Computed values

We ran DFT (PBEsol) on InGaN2 (010) [Cm] (5.0 Å film) and found that its E_vac − E_CBM is 4.8 eV.
When Li2TaNbO6 (11-20) [R-3] (5.2 Å film) is calculated with HSE06@PBE (remark: doubtful: the cells may differ in a second way, such as a distortion that only some of them made, so their differences needn't come from the stated change), the E_vac − E_CBM is 2.3 eV.
Experimentally, SnSe2 (P-3m1) has an electron affinity of 5.18 eV (n-type). We ran MS2 on a sheet of CdI2-type tin diselenide (4 layers) and found that its E_vac − E_CBM is 5.2 eV.
We ran DFT (PBEsol) on Ta3AlCN3 [Pmm2] (remark: doubtful: it includes the strain energy of another functional's geometry) and found that its formation energy per atom is -0.9 eV per atom.
When Hf4SeS3Te4 [P3m1] is calculated with MACE-MPA-0 (machine-learned potential) (remark: doubtful: it includes the strain energy of another functional's geometry), the formation energy per atom is -1.2 eV per atom.
When PtPdGeSi (100) [Pmn21] (8.9 Å film) is calculated with DFT (PBE), the calculated bandgap energy is 0.0 eV.
When Pd4GeSi [C2/m] is calculated with DFT (PBEsol), the closest atom–atom distance is 2.433 Å.
We ran DFT (r2SCAN) on Ta2Se (100) [P4/nmm] (8.4 Å film) and found that its work function φ is 4.1 eV.
We ran optB88-vdW on Hf2Ti2AuZn [Cm] (remark: doubtful: it includes the strain energy of another functional's geometry) and found that its energy of mixing ΔE_mix (reference states: Hf4AuZn and Ti4AuZn, both in space group C2/m) is 12.87 meV per atom.
When lutetium fluoride (11-20) [P-3m1] (3.9 Å film) is calculated with DFT (PBE), the mean nearest-neighbour distance is 2.161 Å, the slab thickness between the outermost nuclei is 2.681 Å and the closest atom–atom distance is 2.158 Å.
When the (010) surface of Pb3Cd2Se5 [C2/m] (12.0 Å film) is calculated with DFT (r2SCAN), the calculated min. direct gap is 1.331 eV.
When Au4Pb2As3Sb [Cm] is calculated with PET-MAD-S 1.6 (machine-learned potential), the formation energy per atom is 0.0 eV per atom.
We ran DFT (r2SCAN) on an arsenic atom occupying a germanium lattice site (AsGe) (site 3 of 7) in Ge7Si9 [P3m1] (4.76% As) and found that its length of lattice vector a is 3.906 Å, its lattice parameter c is 25.72 Å, its average distance from the dopant site to its 4 nearest neighbors is 2.455 Å and its per-atom volume change ΔV/V_0 is 0.186 %.
When TiMo [Cmmm] is calculated with DFT (PBEsol), the DOS within ~0.2 eV of E_F is 1.138 states/eV per atom and the average Fermi velocity is 4.650 10⁵ m/s.
When AuCu3-type MgPd3 (111) (6.8 Å film) is calculated with MACE-MPA-0 (machine-learned potential), the specific surface energy is 1.2 J/m^2.
We ran r2SCAN+rVV10 on spinel CdAl2S4 [Fd-3m] and found that its Hill shear modulus is 35.95 GPa, its modulus of elasticity (Hill average) is 95.29 GPa, its C11 is 114.7 GPa, its C12 is 79.20 GPa, its C44 is 57.40 GPa and its ν_H is 0.326.
When the (100) surface of In2AlSb3 [I-4m2] (9.2 Å film) is calculated with DFT (PBE), the E_vac − E_CBM is 3.8 eV.
When ZrGeO4 (I41/a) is measured, a = 4.871, c = 10.57 Å (scheelite). When scheelite zirconium germanate is calculated with DFT (PBEsol), the length of lattice vector a is 4.869 Å and the lattice parameter c is 10.54 Å.
We ran rev-vdW-DF2 on an aluminum atom occupying a magnesium lattice site (AlMg) in MgZnCl4 [P-4m2] (1 in 4) (remark: doubtful) and found that its substitution energy is 3.2 eV.
When zinc blende tin carbide is calculated with MACE-MPA-0+D3(BJ) (machine-learned potential), the Hill shear modulus is 49.64 GPa, the modulus of elasticity (Hill average) is 135.0 GPa, the C11 is 194.7 GPa, the C12 is 143.7 GPa, the C44 is 77.36 GPa and the ν_H is 0.360.
In experiments on MoO3 (Pnma), the ionisation energy is 9.5 eV. When a sheet of α-molybdenum trioxide [Pnma] (2 layers) is calculated with DFT (LDA), the ionization potential (IP) is 8.7 eV.
When Hf6C5 (110) [C2/m] (9.4 Å film) is calculated with DFT (PBE), the work function φ is 2.9 eV.
We ran DFT (PBEsol) on the (010) surface of M'-YTaO4 [P2/c] (5.4 Å film) and found that its mean nearest-neighbour distance is 1.942 Å, its slab thickness between the outermost nuclei is 4.515 Å and its closest atom–atom distance is 1.837 Å.
We ran DFT (PBEsol) on PtCu6 [C2/m] and found that its DOS within ~0.2 eV of E_F is 0.331 states/eV per atom.